Computed values

Within HISS, Pd2AuTe6 [P-31m] (P-31m order with 33% unlike pairs) (remark: doubtful: it includes the strain energy of another functional's geometry) is found to have an energy per atom referenced to the P-31m-ordered phase with 67% unlike pairs of 7.536 meV atom⁻¹.
TiZr2S6 [P-31c, #163] was studied in optB88-vdW (remark: doubtful: it includes the strain energy of another functional's geometry), where its energy per atom referenced to the P-31m-ordered phase with 67% unlike pairs equals -0.119 meV atom⁻¹.
Li2TeCl6 [P-31m, #162] (P-31m order with 33% unlike pairs) was studied in vdW-DF3-opt1, where its energy per atom referenced to the P-31m-ordered phase with 67% unlike pairs equals 328.4 meV atom⁻¹.
Within MS0, Hf6C2B [P-31c, #163] (remark: doubtful: it includes the strain energy of another functional's geometry) is found to have an energy per atom referenced to the P-31m-ordered phase with 67% unlike pairs of 1.934 meV atom⁻¹.
HfZr2Se6 [P-31m] (P-31m order with 33% unlike pairs) was studied in PET-OMat-S+D3(BJ) (machine-learned potential), where its energy per atom referenced to the P-31m-ordered phase with 67% unlike pairs equals -0.134 meV atom⁻¹.
Sn6CuAu3Ni2 [P-31c, #163] was studied in vdW-DF-cx (remark: doubtful: it includes the strain energy of another functional's geometry), where its energy per atom referenced to the P-31m-ordered phase with 67% unlike pairs equals 0.392 meV atom⁻¹.
Within HSE06+D3, ZrSn2S6 [P-31m] (P-31m order with 33% unlike pairs) is found to have an energy per atom referenced to the P-31m-ordered phase with 67% unlike pairs of -40.30 meV atom⁻¹.